First-principles data

Compound; Symmetry; System; Theory; Remark; Result
gas-phase reaction N2O → N2 + O; -; -; optB88-vdW//PBE0-D3(BJ); not checked against measurements; reaction enthalpy at 298 K 240.3 kJ/mol
amorphous Al2O3 with 7.2 OH/nm²; -; "reaction Mo(CO)6 → Mo(CO)5* + CO at a full inhibitor layer of methanesulfonic acid (bound by MeSO3H + OH* → CH3SO3* + H2O; 3.6 per nm²), less one molecule per cell,, 1.11 nm² supercell"; optB88-vdW//r²SCAN+rVV10; "not checked against measurements; from a constrained structure, not a true saddle; one patch of a glass that a learned potential made; the slab has a lower form"; "TS energy relative to separated reactants 0.92 eV; activation energy Ea referenced to the adsorbed state 1.76 eV"
gas-phase reaction AsEt3 + NH3 → AsEt2(NH2) + C2H6; -; -; ωB97M-V//PBE0-D3(BJ); "not checked against measurements; the barrier from the reactants' complex may be much higher"; "apparent enthalpy barrier of the single step at 298 K, relative to infinitely separated reactants 259.1 kJ/mol; activation Gibbs energy ΔG‡ at 298 K and 1 bar for a single step, with separated reactants as the zero of energy 304 kJ/mol; activation Gibbs energy ΔG‡ at 500 K and 1 bar for a single step, with separated reactants as the zero of energy 334 kJ/mol; activation Gibbs energy ΔG‡ at 700 K and 1 bar for a single step, with separated reactants as the zero of energy 363 kJ/mol"
SiO2/Si0.75Ge0.25(001) strained to Si; -; Si dangling bond (backed by two Si and one Ge, a centre of the Pb family) near the interface, 0.9 Å into the Si0.75Ge0.25 from interface 1, total charge -1, reaction: Si-H → H in one of that atom's back bonds; r²SCAN + harmonic transition-state theory; "one path at one site in one model; a carrier stays in the bands, so the reacting atoms have another charge; only H's modes are counted, with one too many at the saddle; no tunnelling; the same calculation in HSE06 missed its lab check"; "kf,H/kf,D at 125 °C 1.0; kf,H/kf,D at 400 °C 1.0"
oxygen vacancy with incorporated fluorine near the interface of amorphous SiO2 on amorphous InGaZnO4, model 2; -; 5.7 angstroms inside the SiO2 (amorphous) from interface 1; HSE06; one site in one model; "total spin magnetisation in charge state 0 1 μB; shortest bond length of the F atom, to Si, charge state 0 1.569 Å; Q(F) from IAO analysis, charge state 0 -0.54 e; largest local magnetic moment by Hirshfeld analysis, on Si, charge state 0 0.66 μB"
polar orthorhombic (Pca21) HfO2 with Y on 6.25% of the cation sites and compensating vacancies on 1.56% of the O sites, with the dopants filling adjacent cation planes in turn, normal to the polar phase's b axis; -; stress-free, Hf30Y2O63 cell, uniform polarization reversal with the polar and spacer layers swapping roles; r²SCAN+rVV10; "this method missed its lab check; another path to the same state is lower; real films switch at far lower fields"; "intrinsic Ec from the steepest slope of the path (forward) 18.3 MV/cm; theoretical intrinsic coercivity from the steepest slope of the polarization-reversal path, backward 17.5 MV/cm"
CHNH on the mixed aluminum/scandium-terminated Al3Sc (111) surface; -; -; optB88-vdW//rev-vdW-DF2; the same calculation in rev-vdW-DF2 missed its lab check; formation energy w.r.t. CH4(g) + NH3(g) + H2(g) 0.78 eV
gas-phase reaction BF3 → BF2 + F; -; -; ωB97M(2)//PBE0-D3(BJ); not checked against measurements; reaction enthalpy at 298 K 705.4 kJ/mol
Si-I; -; B-vacancy complex (V_Si–B_Si), charge 0, spin 1/2, about Cs symmetry, nucleus: Si with 3 Si at 2.37 to 2.47 Å, 3.7 Å from the atom with the most spin, mean of 2 alike; DD-PBE0 on HSE06 geometries; the isotropic part lacks core polarization; "isotropic part of the ²⁹Si hyperfine tensor -48.1 MHz; ²⁹Si anisotropic hyperfine parameter b (with A∥ = a + 2b) -3.19 MHz"
1T-SnS2 (monolayer, free-standing), defect: V_S; -; -; r²SCAN+rVV10; such values missed their lab check; "(-1/0) charge transition level above the VBM 2.19 eV; (-1/0) charge transition level below the CBM -0.24 eV; (0/-1) transition level referenced to vacuum -4.92 eV; (-2/-1) charge transition level above the VBM 2.67 eV; (-2/-1) charge transition level below the CBM -0.72 eV; (-1/-2) transition level referenced to vacuum -4.44 eV"
pristine TiN(100); -; "reaction Ru(tmm)(CO)3 → Ru(tmm)(CO)2* + CO* (Ru(tmm)(CO)3 = tricarbonyl(trimethylenemethane)ruthenium) at a full inhibitor layer of butanal (bound by butanal → C4H7O* + ½ H2; 5.6 per nm²), 1.78 nm² supercell"; rev-vdW-DF2//r²SCAN+rVV10; "not checked against measurements; a higher saddle may lie on the way; from a constrained structure, not a true saddle; the inhibitors move aside, over an unknown barrier"; "TS energy relative to separated reactants 2.27 eV; ΔETS = ETS(with inhibitor) − ETS(without inhibitor), best site on each surface 2.57 eV"
amorphous SiO2 with 4.1 OH/nm²; -; "reaction Ru(acac)2(CO)2 → Ru(acac)2(CO)* + CO (Ru(acac)2(CO)2 = bis(acetylacetonato)dicarbonylruthenium) at a full inhibitor layer of (dimethylamino)trimethylsilane (bound by SiMe3(NMe2) + H* → SiC3H9* + C2H7N; 2.8 per nm²), less one molecule per cell,, in-plane cell area 1.45 nm², pressure of the gas 10 Pa"; transition-state theory on ωB97M-V//r²SCAN+rVV10; "not checked against measurements; an unconfirmed saddle; crowded by its periodic images; one patch of a glass that a learned potential made; the slab has a lower form; with estimated vibrations"; log10 k_fwd (k_fwd in s⁻¹, adsorbed reactant) at 250 °C -4.4
clean Ru(0001) surface; -; Si atom (bonded to 3 Ru of the surface) of reacted SiH2I2 (split into Si (on Ru), 2 × H (on Ru) and 2 × I (on Ru)), surface coverage 0.99 nm⁻²; r²SCAN ΔSCF on r²SCAN+rVV10 geometries; "not checked against measurements; other products may be lower"; "binding-energy shift ΔEB of the Si 2p3/2 level from that of Si bound to 2 H and 2 I in gaseous SiH2I2 after addition of the adsorbate-free surface's work function φ -4.55 eV; ΔE_initial(Si 2p3/2) relative to Si bonded to 2 H and 2 I in SiH2I2(g), after adding the work function Φ of the adsorbate-free surface -1.12 eV; final-state (screening) part of the Si 2p3/2 shift (relative to Si bonded to 2 H and 2 I in gaseous SiH2I2, after adding the adsorbate-free surface's work function) -3.43 eV"
amorphous InGaZnO_x (In/Ga/Zn molar ratio 2/1/1); -; O atom (bonded to 2 Ga and 1 Zn at 1.87 to 2.05 Å), sample 4, generated by quenching, no defect introduced; r²SCAN with semicore states; "such values missed their lab check; a learned potential made the glass"; ¹⁷O quadrupolar coupling constant C_Q 4.68 MHz
Si adatom on L12 Ni3Si(110) (Ni/Si-terminated); -; bulk-terminated, minimum-surface-energy termination; RPBE; "the same calculation in r2SCAN missed its lab check on pure metals' adatoms; uses lower magnetic states in which it wasn't relaxed"; "migration energy along [001] 0.81 eV; ΔEf + ΔEm for diffusive transport along [001], stoichiometric crystal at 300 °C 1.77 eV"
gas-phase dissociation MePO3H2 → CH3PO2OH + H; -; parent molecule: methylphosphonic acid; ωB97M-V//ωB97X-D3(BJ); not checked against measurements; bond dissociation energy at 0 K 4.85 eV
oxygen vacancy (V_O) in amorphous indium zinc oxide with In:Zn = 1:2; -; -; HSE06; "a learned potential made the glass; not checked against measurements"; site-to-site standard deviation of the minimum single-hop vacancy migration barrier, q = +2 0.26 eV
tetragonal P42/nmc HfO2 with La substituting 6.25% of the cation sites and charge-compensating vacancies on 1.56% of the O sites; -; in-plane lattice fixed to the polar phase's (111) plane at -2% biaxial strain, most stable orientation of this phase, one Hf30La2O63 special quasirandom structure; r²SCAN+rVV10; the tetragonal cell is distorted, and is tetragonal only on average; "cell volume per cation 33.31 Å3; mean in-plane stress (tensile positive) -3.7 GPa"
aqueous cleavage of the Si-C bond of Si(OH)3-CH2Cl (a cluster model of a low-k film, as made or after a plasma) by F⁻; -; plus 3 explicit H2O, etchant conc. 1 M, proceeding associatively; ωB97M-V/SMD//B3LYP-D4; "this method missed its lab check; the change with temperature is unreliable"; "Δ‡G at 80 °C (greatest increase from the reactants or any preceding local minimum) 135.9 kJ/mol; log10(k_Eyring/s⁻¹) per bond at 80 °C with 1 mol/L etchant -7.2"
amorphous InGaZnO4; -; O atom (neighbours Zn at 2.02 Å (which has 4 O), In at 2.13 Å (5 O), In at 2.14 Å (6 O), In at 2.27 Å (6 O)), defect-free, quenched sample 2, 1 eV broadening, energy scale calibrated to ZnO's measured peak; r²SCAN with a full core hole; "such values missed their lab check; a learned potential made the glass"; "X-ray absorption onset E_onset at the O K edge (0.25 Mb criterion) 531.85 eV; center of gravity of the O K-edge absorption from 528 to 548 eV 538.28 eV; O K-edge XAS peak position (1st of 5 peaks) 533.2 eV; energy of the 2nd of 5 peaks in the O K-edge XANES 535.5 eV; O K-edge absorption peak energy (3rd of 5 peaks) 537.2 eV; energy position of peak 4 of 5 in the O K-edge X-ray absorption near-edge structure 542.5 eV"
Nb; Im-3m; vacancy-mediated Ru diffusion, replacing niobium, with a niobium-site vacancy as its partner; r2SCAN; -; "Bader atomic charge of ruthenium in the transition-state configuration -1.18 e; transition-state ruthenium magnetic moment 0.0 μB; relaxation volume at the saddle point -12.2 Å3; shortest Ru-Nb interatomic distance at the saddle point 2.73 Å"
Ge–Ge bond rupture on H₂O attack in aqueous medium (germanium represented by the cluster GeH(GeH3)2–GeH3); -; extra explicit H2O: 3, medium: pure water, mechanism: direct with no adduct; ωB97M-V/SMD//B3LYP-D4; "this method missed its lab check; no saddle was found, so a constrained structure stands in for it"; electronic energy of the first transition state relative to the separated reactants (Ge-O forms, Ge-Ge breaks and H transfer) 142.5 kJ/mol
Cu2O(100) surface bearing 5.6 bridging OH groups per nm², representing the native oxide of copper; -; "reaction [C2H3O2]* + Ru(tmm)(CO)3 → [C2H3O2]Ru(tmm)(CO)2* + CO (Ru(tmm)(CO)3 = tricarbonyl(trimethylenemethane)ruthenium) at a full inhibitor layer of acetic acid (bound by AcOH + OH* → C2H3O2* + H2O; 5.6 per nm²), 1.43 nm² supercell"; rev-vdW-DF2//r²SCAN+rVV10; not checked against measurements; ΔE_rxn (separated reactants → adsorbed products) 0.98 eV
reaction CHC(CF3)O* + O* → CC(CF3)O* + OH* on the Rh(211) surface; -; -; r²SCAN+rVV10//rev-vdW-DF2; "the same calculation in rev-vdW-DF2 missed its lab check; the slab's lower magnetic state isn't used"; activation barrier from reactants adsorbed at infinite separation 0.81 eV
Si-N bond scission by aqueous HCl in Si(NH2)2F-NHSiH3 (a model cluster for Si3N4); -; 3 additional explicit water molecules, 1 M preassociated etchant, associative pathway; ωB97M-V/C-PCM//B3LYP-D4; "this method missed its lab check; the change with temperature is unreliable; probably overstates the barrier, as another protonated group would leave first; ωB97M-V's Si-N barriers are far below those from measured etch rates"; log10 of the Eyring rate constant per bond (s⁻¹) at 80 °C and 1 M preassociated etchant -3.9
amorphous InGaZnO_x (In/Ga/Zn molar ratio 10/1/1); -; "In atom (bonded to 6 O; 3.66 Å from the defect) at an O vacancy holding one H (charge -1; as H on metal; the missing O was bonded to 4 In; nearest metals In at 2.2 Å, In at 2.2 Å, In at 2.2 Å, In at 2.3 Å and In at 3.6 Å)"; LAK on r²SCAN geometries; "such values missed their lab check, which had only other elements; a learned potential made the glass; it may ionize in a larger cell; metals trap two of the electrons, and in HSE06 such forms are almost never as stable as charge +1"; ¹¹⁵In C_Q 153 MHz
AlNTi2; P6_3/mmc; Co interstitial migration; HSE06 on r²SCAN geometries; "not checked against measurements; a hybrid on so coarse a k-mesh is unreliable in a metal"; activation energy for migration within the (001) plane 0.43 eV
bare Cu(111); -; "reaction RuO4 → RuO3* + O* at a full inhibitor layer of butylphosphonic acid (bound by BuPO3H2 → PC4H10O3* + ½ H2; 5.4 per nm²), less one molecule per cell,, 1.48 nm² cell, gas at 10 Pa"; transition-state theory on rev-vdW-DF2//r²SCAN+rVV10; "not checked against measurements; from a constrained structure, not a true saddle; the inhibitors move aside, over an unknown barrier; the reference layer relaxed to a lower form; the top may be a constrained point on the way into the layer; with estimated vibrations"; log10(k_rev/s⁻¹) at 250 °C 5.5
pair of neutral La and Tl atoms in vacuum; -; most stable electronic state found, E = 0 for the dissociated atoms; scalar-relativistic r²SCAN; "not checked against measurements; r2SCAN's free La atom has a configuration that isn't the lowest in CCSD(T); lacks spin-orbit coupling, which matters here"; "V(r = 1.2 Å) 155.8 eV; V(r = 1.3 Å) 104.6 eV; V(r = 1.4 Å) 71.48 eV; V(r = 1.5 Å) 49.41 eV; V(r = 1.6 Å) 34.30 eV; V(r = 1.8 Å) 16.25 eV"
w-InN; -; substitutional Hf on the In site (Hf_In); r²SCAN with HSE06 band edges; "a further charge may be stable; this method missed its lab check"; "most positive stable charge 1 e; minimum stable charge q_min 0.00 e"
gaseous MnH(CO)5; -; name: pentacarbonylhydridomanganese; ωB97M-V//ωB97X-D3(BJ); "not checked against measurements; far from the other functionals"; first VDE of the corresponding monoanion 1.69 eV
Pd; Fm-3m; C–vacancy complex, C in 5-fold Pd coordination; r²SCAN+rVV10 on rescaled r²SCAN geometries; "not checked against measurements; run without spin, though r2SCAN would give the crystal moments; a site further from the vacancy may bind it more"; "ZPE-uncorrected E_bind(C_i–vacancy) with attraction taken as positive 0.05 eV; trapping energy of interstitial carbon at the vacancy (positive if trapping is favourable, including r2SCAN zero-point energy) 0.04 eV"